DFT results

Compound; Symmetry; System; Method; Result; lab value
NiBiNO; P4/nmm; at 12 GPa; DFT-r2SCAN; "reflectance at 589 nm 30.77 %; index of refraction at 589 nm 3.055; absorption index k at 589 nm 1.099; index of refraction at 193 nm 2.284; absorption index k at 193 nm 2.226"; -
BiHf5N4; C2/m; -; DFT-r2SCAN; "ρ 12.06 g/cm^3; mean NN distance 2.215 Å; length of lattice vector a 16.66 Å; b-axis lattice constant 3.156 Å; cell parameter along the c axis 6.175 Å; lattice angle β of the conventional cell 101.0 deg"; -
WInO4; P-3m1; (10-10) in-plane biaxial strain of -1%; DFT-HSE06; "calculated minimum direct energy gap 5.074 eV; elastic strain energy 0.903 meV per atom; direction-averaged in-plane stress σip (positive for tension) -0.531 GPa"; -
Mo2Ag2CuAl3; P4mm; -; DFT-r2SCAN; mean atomic volume 15.2 Å^3/atom; -
Nb5Mn4Co; P4/mmm; -; PET-OMat-S (machine-learned potential); "elastic constant C44 60.97 GPa; Poisson's ratio (Voigt–Reuss–Hill average) 0.333; longitudinal sound velocity vl (polycrystalline) 5.889 km s⁻¹; polycrystalline shear wave velocity 2.946 km s⁻¹; Debye temperature from elastic wave velocities 403.3 K"; -
La2Ni4CoSi3; P-4m2; +5.4% shear deformation between [100] and [001]; MS1; net spin moment 0.21 μB/atom; -
LiMgLa2Ir2Si4; C222; -; HSEsol; N(E) within ~0.2 eV of EF 0.483 states/eV per atom; -
Rh7Ag; Fm-3m; (001) in-plane biaxial strain of +2.4%; GFN1-xTB (tight binding); mean atomic volume 15.1 Å^3/atom; -
Mo3Nb7; C2/m; -; SevenNet-l3i5 (machine-learned potential); lowest zone-center optical phonon frequency (negative if imaginary) 85.82 cm^-1; -
CsRbPtC2; P3m1; -; MACE-MPA-0 (machine-learned potential); mean atomic volume 27.6 Å^3/atom; -
MgTiO3; P4mm; -; r2SCAN+D3(BJ); calculated Eg 3.41 eV; MgTiO3 (R-3): band gap = 3.7 eV (298 K)
MnB2GeO6; R-3; ferromagnetic; r2SCAN+rVV10; largest local magnetic moment (spin contribution) 4.454 μB; -